1. Ti substituting for Al at the Σ3 (112)[1-10] symmetric tilt grain boundary in RuAl with the CsCl structure, substitutional at an Al site 1.4 Å from the GB plane, one solute per 0.87 nm²: DFT (r2SCAN) (remark: not checked against measurements; the host has moments that may be an artifact) E_seg relative to a substitutional site in bulk RuAl (negative if bound) 0.15 eV
2. Si substituting for Ru at the metastable form of the coincidence interface of RuAl(110) with O-terminated α-quartz SiO2(0001), substituting on the most compressed Ru site, one solute atom per 1.26 nm², matched at 10:6 surface cells, rotated by 0°, SiO2 strained by 1.1% and -1%: DFT (r2SCAN) (remark: not checked against measurements; an idealized interface, with no sites tried inside the SiO2; the partner has distorted; the clean interface may be only metastable; may not be fully relaxed; the host has moments that may be an artifact; the interface was relaxed in a higher electronic state) E_seg relative to a substitutional site in bulk RuAl (negative if bound) -0.08 eV
3. Al_Ru substitutional defect at the coincidence-site interface of RuAl(110) and TiN(111) with Ti termination of TiN, substituting on the most compressed Ru site, one antisite atom per 1.64 nm², matched at 13:21 surface cells, rotated by 11.3°, TiN strained by 1.7% and -1.2%: DFT (r2SCAN) (remark: not checked against measurements; an idealized interface, with no sites tried inside the TiN) E_seg relative to a substitutional site in bulk RuAl (negative if bound) 0.27 eV
4. P substituting for Ru at the coincidence interface of RuAl(110) with Si-terminated 3C-SiC(111), one solute atom per 1.64 nm², matched at 13:20 surface cells, rotated by 16.1°, SiC strained by 0.8% and -1.3%: DFT (r2SCAN) (remark: not checked against measurements; an idealized interface, with no sites tried inside the SiC; the host has moments that may be an artifact) segregation energy at the most stable site, relative to a substitutional site in bulk RuAl (negative = favorable segregation) -1.01 eV